Simulation summary

Q: What does ωB97X-D3(BJ) give for gaseous NBr2 (name: nitrogen dibromide)?
A: The Hirshfeld charge q(N) is -0.13 e, the Hirshfeld charge on each Br atom is 0.06 e, the unpaired spin population on nitrogen from Hirshfeld analysis is 0.72 and the integrated spin density on each Br atom (Hirshfeld partitioning) is 0.14.

Q: What does ωB97X-D3(BJ) give for gaseous NHF (name: fluorohydridonitrogen)?
A: The Hirshfeld charge q(N) is -0.07 e, the Hirshfeld charge q(H) is 0.13 e, the Hirshfeld charge q(F) is -0.05 e, the unpaired spin population on nitrogen from Hirshfeld analysis is 0.82, the unpaired spin population on hydrogen from Hirshfeld analysis is 0.04 and the unpaired spin population on fluorine from Hirshfeld analysis is 0.14.

Q: What does ωB97X-D3(BJ) give for gaseous ClNO2⁻ (doublet, much stretched, anion of: nitryl chloride)?
A: The Hirshfeld charge q(N) is 0.13 e, the Hirshfeld charge on each O atom is -0.22 e, the Hirshfeld charge q(Cl) is -0.69 e, the unpaired spin population on nitrogen from Hirshfeld analysis is 0.39, the integrated spin density on each O atom (Hirshfeld partitioning) is 0.18 and the unpaired spin population on chlorine from Hirshfeld analysis is 0.24.

Q: What does ωB97X-D3(BJ) give for gaseous NF2Cl⁺ (doublet, cation of: chlorodifluoroamine)?
A: The Hirshfeld charge q(N) is 0.28 e, the Hirshfeld charge on each F atom is 0.14 e, the Hirshfeld charge q(Cl) is 0.43 e, the unpaired spin population on nitrogen from Hirshfeld analysis is 0.52, the integrated spin density on each F atom (Hirshfeld partitioning) is 0.12 and the unpaired spin population on chlorine from Hirshfeld analysis is 0.23.

Task: estimate the ωB97X-D3(BJ) result for gaseous NH2Br⁺ (doublet, cation of: bromoamine).
Answer: Hirshfeld charge q(N) 0.01 e, Hirshfeld charge on each H atom 0.23 e, Hirshfeld charge q(Br) 0.53 e, unpaired spin population on nitrogen from Hirshfeld analysis 0.51, integrated spin density on each H atom (Hirshfeld partitioning) 0.02 and unpaired spin population on bromine from Hirshfeld analysis 0.45

Task: estimate the ωB97X-D3(BJ) result for gaseous NH3 (name: ammonia).
Answer: Hirshfeld charge q(N) -0.33 e and Hirshfeld charge on each H atom 0.11 e

Task: estimate the ωB97X-D3(BJ) result for gaseous NS (name: nitrogen monosulfide).
Answer: Hirshfeld charge q(N) -0.18 e, Hirshfeld charge q(S) 0.18 e, unpaired spin population on nitrogen from Hirshfeld analysis 0.56 and unpaired spin population on sulfur from Hirshfeld analysis 0.44

Task: estimate the ωB97X-D3(BJ) result for gaseous NClBr⁻ (triplet, in loosely held pieces, anion of: bromochloronitrogen).
Answer: Hirshfeld charge q(N) -0.21 e, Hirshfeld charge q(Cl) 0.10 e, Hirshfeld charge q(Br) -0.89 e, unpaired spin population on nitrogen from Hirshfeld analysis 1.51, unpaired spin population on chlorine from Hirshfeld analysis 0.48 and unpaired spin population on bromine from Hirshfeld analysis 0.01

Task: estimate the ωB97X-D3(BJ) result for gaseous NBr2⁻ (triplet, in loosely held pieces, anion of: nitrogen dibromide).
Answer: Hirshfeld charge q(N) -0.25 e, minimum Hirshfeld charge on a single Br atom -0.83 e, most positive bromine Hirshfeld atomic charge 0.08 e, unpaired spin population on nitrogen from Hirshfeld analysis 1.58, lowest integrated spin density on a single Br atom (Hirshfeld partitioning) 0.00 and highest Hirshfeld spin population among the bromine atoms 0.42

Q: What does ωB97X-D3(BJ) give for gaseous NH2I (name: iodoamine)?
A: The Hirshfeld charge q(N) is -0.27 e, the Hirshfeld charge on each H atom is 0.12 e and the Hirshfeld charge q(I) is 0.03 e.

Task: estimate the ωB97X-D3(BJ) result for gaseous NCl⁻ (doublet, anion of: nitrogen monochloride) (remark: the ion is at best metastable).
Answer: Hirshfeld charge q(N) -0.65 e, Hirshfeld charge q(Cl) -0.35 e, unpaired spin population on nitrogen from Hirshfeld analysis 0.88 and unpaired spin population on chlorine from Hirshfeld analysis 0.12

Task: estimate the ωB97X-D3(BJ) result for gaseous NiPr⁺ (doublet, rearranged, cation of: isopropylnitrene).
Answer: Hirshfeld charge q(N) 0.07 e and unpaired spin population on nitrogen from Hirshfeld analysis 0.69

Task: estimate the ωB97X-D3(BJ) result for gaseous NO2 (name: nitrogen dioxide).
Answer: Hirshfeld charge q(N) 0.20 e, Hirshfeld charge on each O atom -0.10 e, unpaired spin population on nitrogen from Hirshfeld analysis 0.43 and integrated spin density on each O atom (Hirshfeld partitioning) 0.28

Q: What does ωB97X-D3(BJ) give for gaseous BrNO (name: nitrosyl bromide)?
A: The Hirshfeld charge q(N) is 0.14 e, the Hirshfeld charge q(O) is 0.03 e and the Hirshfeld charge q(Br) is -0.17 e.